Simulation summary

ωB97M-V//r²SCAN+rVV10 gives bis(ethylcyclopentadienyl)ruthenium adsorbed on a full inhibitor layer of trimethoxy(phenyl)silane (bound by SiPh(OMe)3 + H* → SiC8H11O2* + CH4O; 2.1 per nm²) on amorphous SiO₂ with 4.1 OH/nm² (supercell area of 1.45 nm²) (remark: not checked against measurements; one patch of a glass that a learned potential made; the slab has a lower form) a molecular adsorption energy, E(surface + molecule) − E(surface) − E(molecule) of -0.88 eV.
optB88-vdW//r²SCAN+rVV10 gives CF3COOH adsorbed on bare Mo(110) surface (supercell area of 1.12 nm²) (remark: not checked against measurements) a molecular adsorption energy, E(surface + molecule) − E(surface) − E(molecule) of -2.17 eV.
HSE06-D3(BJ)//r²SCAN+rVV10 gives B2H6 adsorbed on amorphous Al2O3 with 7.2 OH per nm² (1.11 nm² cell) (remark: not checked against measurements; includes a surface proton's move; one patch of a glass that a learned potential made; the slab has a lower form) a molecular adsorption energy, E(surface + molecule) − E(surface) − E(molecule) of -0.57 eV.
optB88-vdW//r²SCAN+rVV10 gives (cyclopentadienyl)tris(dimethylamido)hafnium adsorbed on a full inhibitor layer of pyridine (bound by pyridine → C5H4N* + ½ H2; 4.7 per nm²), less one molecule per cell, on bare Cu(111) surface (supercell area of 1.48 nm²) (remark: not checked against measurements) a molecular adsorption energy, E(surface + molecule) − E(surface) − E(molecule) of -1.11 eV.
ωB97M-V//r²SCAN+rVV10 predicts that aniline adsorbed on β-Si₃N₄(0001) surface with 6.0 Cl atoms and 6.0 NH groups per nm² (supercell area of 1.50 nm²) (remark: not checked against measurements) has a molecular adsorption energy, E(surface + molecule) − E(surface) − E(molecule) of -0.46 eV.
optB88-vdW//r²SCAN+rVV10 predicts that bis(2,4-dimethylpentadienyl)ruthenium adsorbed on amorphous MoO₃, OH coverage 4.1 nm⁻² (native MoOx model) (supercell area of 1.46 nm²) (remark: not checked against measurements; a structure isn't fully relaxed; includes a surface proton's move; its electronic state is in doubt; one patch of a glass that a learned potential made) has a molecular adsorption energy, E(surface + molecule) − E(surface) − E(molecule) of -1.88 eV.
optB88-vdW//r²SCAN+rVV10 gives tricarbonyl(2,3-dimethylbutadiene)ruthenium adsorbed on a full inhibitor layer of butanethiol (bound by BuSH → C4H9S* + ½ H2; 5.7 per nm²) on bare Ru(0001) surface (supercell area of 1.57 nm²) (remark: not checked against measurements) a molecular adsorption energy, E(surface + molecule) − E(surface) − E(molecule) of -0.63 eV.
rev-vdW-DF2//r²SCAN+rVV10 predicts that tetrakis(dimethylamido)molybdenum adsorbed on a full inhibitor layer of aniline (bound by aniline → C6H6N* + ½ H2; 2.0 per nm²), less one molecule per cell, on bare W(110) surface (supercell area of 1.48 nm²) (remark: not checked against measurements) has a molecular adsorption energy, E(surface + molecule) − E(surface) − E(molecule) of -2.43 eV.